{"compound": "AlAs₆Nb₃O₂₄", "space_group": "R3, #146", "method": "DFT-r2SCAN", "remark": "signs depend on the cell's orientation", "piezoelectric strain coefficient (d11) [pC/N]": 0.0, "piezoelectric strain coefficient (d14) [pC/N]": -2.0, "piezoelectric strain coefficient (d15) [pC/N]": 2.5, "piezoelectric strain coefficient (d22) [pC/N]": 0.6, "piezoelectric strain coefficient (d31) [pC/N]": -0.4, "piezoelectric strain coefficient (d33) [pC/N]": -0.8}
{"compound": "O₁₂Rh₂S₃", "space_group": "R-3, #148", "method": "DFT-r2SCAN", "electron Frohlich coupling": 3.04, "hole Frohlich coupling": 4.77, "mean longitudinal polar phonon [meV]": 81}
{"compound": "BiNbO₄", "space_group": "Cmc2₁, #36", "system": "electrons as charge carriers", "method": "r2SCAN + SOC", "Seebeck coefficient at 300 K (doping 1e+18 per cm³) [μV/K]": -495, "Seebeck coefficient at 300 K (doping 1e+19 per cm³) [μV/K]": -300, "Seebeck coefficient at 300 K (doping 1e+20 per cm³) [μV/K]": -132, "Seebeck coefficient at 300 K (doping 1e+21 per cm³) [μV/K]": -25}
{"compound": "AlGd₃NiS₇", "space_group": "P6₃, #173", "method": "DFT-r2SCAN", "mean phonon frequency (Gd) [cm-1]": 101, "mean phonon frequency (Ni) [cm-1]": 151, "mean phonon frequency (Al) [cm-1]": 343, "mean phonon frequency (S) [cm-1]": 241}
{"compound": "hexagonal elpasolite Cs2NaAlF6", "space_group": "R-3m", "system": "electrons", "method": "r2SCAN + SOC", "Seebeck coefficient at 600 K (doping 1e+18 per cm³) [μV/K]": -487, "Seebeck coefficient at 600 K (doping 1e+19 per cm³) [μV/K]": -292, "Seebeck coefficient at 600 K (doping 1e+20 per cm³) [μV/K]": -120}
{"compound": "Ca₆S₈Zr", "space_group": "Fm-3m, #225", "system": "at 600 K", "method": "DFT-r2SCAN", "lattice thermal conductivity [W/(m K)]": 3.0, "isotopically pure lattice thermal conductivity [W/(m K)]": 3.0, "lattice thermal conductivity in 100 nm grains [W/(m K)]": 2.3, "lattice thermal diffusivity [mm²/s]": 1.8, "isochoric heat capacity [MJ/(m³ K)]": 1.68, "heat capacity weighted anharmonic linewidth percent of frequency": 2.4}
{"compound": "AuInS₃Sn", "space_group": "Cmcm, #63", "method": "r2SCAN + SOC", "remark": "The undoped crystal's own electrons and holes change the coefficient by 10 μV/K or more up to 10¹⁸ per cm³ at 900 K, and the second set's often at heavier doping and lower temperature too. Those values hang on the gap, and on giving electrons and holes the same relaxation time. r2SCAN usually makes a gap too narrow. HSE06 gives these bands a gap of 1.26 eV", "undoped conductivity over relaxation time (600 K) [×10¹⁸ per Ω m s]": 0.0013, "undoped conductivity over relaxation time (900 K) [×10¹⁸ per Ω m s]": 0.043}
{"compound": "As₄BeSn₂Zn", "space_group": "I-42m, #121", "method": "HSE06 + SOC", "undoped Seebeck coefficient (a, 600 K) [μV/K]": -315, "undoped Seebeck coefficient (a, 900 K) [μV/K]": -251, "undoped Seebeck coefficient (c, 600 K) [μV/K]": -359, "undoped Seebeck coefficient (c, 900 K) [μV/K]": -242}
{"compound": "AsCdSbSn", "space_group": "I2₁2₁2₁, #24", "system": "holes in the valence band", "method": "r2SCAN + SOC", "remark": "The undoped crystal's own electrons and holes change the coefficient by 10 μV/K or more up to 10¹⁹ per cm³ at 300 K, up to 10¹⁹ at 600 K and up to 10²⁰ at 900 K, and the second set's often at heavier doping and lower temperature too. Those values, of which some even have their sign reversed, hang on the gap, and on giving electrons and holes the same relaxation time. r2SCAN usually makes a gap too narrow. HSE06 gives these bands a gap of 0.01 eV", "Seebeck coefficient at 900 K (doping 1e+18 per cm³) [μV/K]": -76, "Seebeck coefficient at 900 K (doping 1e+19 per cm³) [μV/K]": -16, "Seebeck coefficient at 900 K (doping 1e+20 per cm³) [μV/K]": 180, "Seebeck coefficient at 900 K (doping 1e+21 per cm³) [μV/K]": 96}
{"compound": "AsS₂Te", "space_group": "P1, #1", "method": "r2SCAN+rVV10 and r2SCAN", "largest longitudinal e [C/m²]": 0.31, "size of hydrostatic d [pC/N]": 26.3, "largest thickness coupling k2 [%]": 7.8, "largest clamped film e31f [C/m²]": 0.47, "largest harvesting figure [GPa]": 2.1}
{"compound": "C₂Cl₂O₄Pb₂", "space_group": "C2/m, #12", "system": "electrons as charge carriers", "method": "r2SCAN + SOC", "Seebeck coefficient at 300 K (doping 1e+18 per cm³) [μV/K]": -688, "Seebeck coefficient at 300 K (doping 1e+19 per cm³) [μV/K]": -490, "Seebeck coefficient at 300 K (doping 1e+20 per cm³) [μV/K]": -295, "Seebeck coefficient at 300 K (doping 1e+21 per cm³) [μV/K]": -118}
{"compound": "BaBiBS4", "space_group": "C2/m", "system": "electrons", "method": "HSE06 + SOC", "Seebeck coefficient at 900 K (doping 1e+18 per cm³) [μV/K]": -734, "Seebeck coefficient at 900 K (doping 1e+19 per cm³) [μV/K]": -536, "Seebeck coefficient at 900 K (doping 1e+20 per cm³) [μV/K]": -337, "Seebeck coefficient at 900 K (doping 1e+21 per cm³) [μV/K]": -139}
{"compound": "Ba2Cu2AlF11", "space_group": "P32", "method": "DFT-r2SCAN", "net moment [μB per atom]": 0.00}
{"compound": "AgGaTeS", "space_group": "Cc", "method": "r2SCAN+rVV10 and r2SCAN", "strongest Raman line [cm-1]": 184, "strongest Raman line percent of area": 50, "strongest Raman line efficiency [×10⁻⁹ per cm per sr]": 5700, "total Raman efficiency [×10⁻⁹ per cm per sr]": 11000, "mean electronic permittivity": 8.08}
{"compound": "Ag₂O₃", "space_group": "Fdd2, #43", "system": "at 600 K", "method": "DFT-r2SCAN", "cubic forces at classical thermal displacements percent of harmonic": 22, "four phonon percent of heat carrying phonons scattering": 12, "tunnelling percent of conductivity": 4}
{"compound": "Ca₂NiO₆Ti", "space_group": "R-3, #148", "method": "r2SCAN+U", "remark": "without LO-TO splitting", "top optical phonon [cm⁻¹]": 792}